Computed values

Calculations on Sr2CuNTe (P4/mmm, no. 123) with r2SCAN+rVV10 yield a crystal density of 5.58 g cm⁻³, a formation energy ΔEcp relative to the most competing phases of 116 meV/atom, a cohesion energy of 4.11 eV/atom and an electronic DOS g(EF) of 0.02 per eV per atom.

Calculations on Lu2NiPd (P4/mmm) with r²SCAN yield a crystal density of 11.41 g cm⁻³, a cohesion energy of 5.03 eV/atom and an electronic DOS g(EF) of 0.564 per eV per atom.

With r2SCAN+rVV10, we obtain for LaRh2Si2 (I4/mmm, no. 139) a crystal density of 7.63 g cm⁻³, a cohesion energy of 6.23 eV/atom and an electronic DOS g(EF) of 0.513 per eV per atom.

With r²SCAN, we obtain for TbNi2Sn2 (P4/nmm, no. 129) a crystal density of 8.93 g cm⁻³ and an electronic DOS g(EF) of 0.54 per eV per atom.

With GGA-PBEsol, we obtain for NaPd2Si2 (I4/mmm) a crystal density of 5.82 g cm⁻³ and an electronic DOS g(EF) of 0.41 per eV per atom.

With r²SCAN, we obtain for Bi2WO6 (Pca21) a crystal density of 9.28 g cm⁻³ and a formation energy ΔEcp relative to the most competing phases of -44 meV/atom. Measurements on Bi2WO6 (Pca21) find a density of 9.5 g/cm³.

Calculations on AcOsSi3 (I4mm) with r²SCAN yield a crystal density of 8.67 g cm⁻³, a formation energy ΔEcp relative to the most competing phases of 9 meV/atom, a cohesion energy of 5.71 eV/atom and an electronic DOS g(EF) of 0.39 per eV per atom.

With r²SCAN, we obtain for Na3Ac3Se2S4 (P-3m1) a crystal density of 5.04 g cm⁻³, a formation energy ΔEcp relative to the most competing phases of 9 meV/atom and a cohesion energy of 4.63 eV/atom.

With r2SCAN+rVV10, we obtain for KSnP (P63mc, no. 186) a crystal density of 3.60 g cm⁻³ and a cohesion energy of 3.11 eV/atom.

With r2SCAN+rVV10, we obtain for K2MoSe4 (Pnma, no. 62) a crystal density of 3.77 g cm⁻³ and a cohesion energy of 3.61 eV/atom.

With r2SCAN+rVV10, we obtain for Pb2BiCl (P63/mmc, no. 194) a crystal density of 8.47 g cm⁻³, a formation energy ΔEcp relative to the most competing phases of 74 meV/atom, a cohesion energy of 2.99 eV/atom and an electronic DOS g(EF) of 0.05 per eV per atom.

Calculations on Li2PdH4 (Cmce, no. 64) with r²SCAN yield a crystal density of 3.06 g cm⁻³, a formation energy ΔEcp relative to the most competing phases of 16 meV/atom and a cohesion energy of 2.71 eV/atom.

With r2SCAN+rVV10, we obtain for K2VO2F3 (Pnma, no. 62) a crystal density of 3.19 g cm⁻³, a formation energy ΔEcp relative to the most competing phases of -51 meV/atom and a cohesion energy of 4.85 eV/atom.

Calculations on lead fluoride (Amm2, no. 38) with r²SCAN yield a crystal density of 8.56 g cm⁻³ and a cohesion energy of 4.07 eV/atom. In experiments on PbF2 (phase not stated), the density is 8.24 g/cm³ (298 K) and the cohesive energy is 3.51 eV per atom (heats of formation).

With r²SCAN, we obtain for Ba2CaHg (P4/mmm, no. 123) a crystal density of 4.73 g cm⁻³, a formation energy ΔEcp relative to the most competing phases of 26 meV/atom, a cohesion energy of 1.96 eV/atom and an electronic DOS g(EF) of 1.00 per eV per atom.

Calculations on ordered TcSe0.5S1.5 (Imm2, no. 44) with r²SCAN yield a crystal density of 5.63 g cm⁻³, a formation energy ΔEcp relative to the most competing phases of 27 meV/atom and a cohesion energy of 4.66 eV/atom.

With r2SCAN+rVV10, we obtain for Hg2SnF6 (P-1, no. 2) a crystal density of 7.33 g cm⁻³ and a cohesion energy of 3.30 eV/atom.

With rev-vdW-DF2, we obtain for ordered In0.5Ga0.5Se0.5S0.5 (P-3m1, no. 164) a crystal density of 4.73 g cm⁻³ and a formation energy ΔEcp relative to the most competing phases of 37 meV/atom.

Calculations on thallium gallium telluride (I4/mcm, no. 140) with r2SCAN+rVV10 yield a crystal density of 7.18 g cm⁻³, a formation energy ΔEcp relative to the most competing phases of -75 meV/atom and a cohesion energy of 3.04 eV/atom.

Calculations on ordered W0.5Mo0.5B2 (P-6m2, no. 187) with r²SCAN yield a crystal density of 9.38 g cm⁻³, a formation energy ΔEcp relative to the most competing phases of 52 meV/atom, a cohesion energy of 6.73 eV/atom and an electronic DOS g(EF) of 0.12 per eV per atom.

Calculations on Zn3Ge2Te5 (P3m1) with r2SCAN+rVV10 yield a crystal density of 5.84 g cm⁻³, a formation energy ΔEcp relative to the most competing phases of 36 meV/atom and a cohesion energy of 2.88 eV/atom.

Calculations on ScIBr (C2/m) (no spin) with r2SCAN+rVV10 yield a crystal density of 4.69 g cm⁻³, a cohesion energy of 3.89 eV/atom and an electronic DOS g(EF) of 0.83 per eV per atom.

With r²SCAN, we obtain for LiReIr4Zn2 (P-6m2) (no spin) a crystal density of 16.30 g cm⁻³, a cohesion energy of 5.27 eV/atom and an electronic DOS g(EF) of 0.68 per eV per atom.

Calculations on Ba2PtCuP2 (Pmm2, no. 25) with GGA-PBEsol yield a crystal density of 7.20 g cm⁻³ and an electronic DOS g(EF) of 0.20 per eV per atom.

With r²SCAN, we obtain for HgTe2O5 (Pbcn, no. 60) a crystal density of 6.36 g cm⁻³, a formation energy ΔEcp relative to the most competing phases of 50 meV/atom and a cohesion energy of 3.27 eV/atom.

Calculations on YNb4TcOs4 (P4/mmm) with GGA-PBEsol yield a crystal density of 13.24 g cm⁻³ and an electronic DOS g(EF) of 0.79 per eV per atom.

Calculations on LiMn3N (Pm-3m, no. 221) with r²SCAN yield a crystal density of 4.93 g cm⁻³, a formation energy ΔEcp relative to the most competing phases of 90 meV/atom, a cohesion energy of 3.48 eV/atom and an electronic DOS g(EF) of 0.47 per eV per atom.

Calculations on Ni4PtGaAs (P4/mmm, no. 123) with GGA-PBEsol yield a crystal density of 10.84 g cm⁻³ and an electronic DOS g(EF) of 0.15 per eV per atom.

Calculations on cesium nonachlorodibismuthate (P-3m1, no. 164) with r2SCAN+rVV10 yield a crystal density of 4.08 g cm⁻³, a formation energy ΔEcp relative to the most competing phases of -10 meV/atom and a cohesion energy of 3.17 eV/atom. In the lab, Cs3Bi2Cl9 (Pnma) shows a density of 3.848 g/cm³ (298 K).

With r²SCAN, we obtain for K2RhInH6 (Fm-3m, no. 225) a crystal density of 3.78 g cm⁻³, a formation energy ΔEcp relative to the most competing phases of 65 meV/atom and a cohesion energy of 2.62 eV/atom.

With r²SCAN, we obtain for Cs2NaSb (P63/mmc, no. 194) a crystal density of 3.71 g cm⁻³, a formation energy ΔEcp relative to the most competing phases of -13 meV/atom and a cohesion energy of 1.81 eV/atom.

With r²SCAN, we obtain for Sc2BC2 (I4/mmm, no. 139) a crystal density of 3.50 g cm⁻³, a formation energy ΔEcp relative to the most competing phases of -21 meV/atom, a cohesion energy of 6.60 eV/atom and an electronic DOS g(EF) of 0.35 per eV per atom.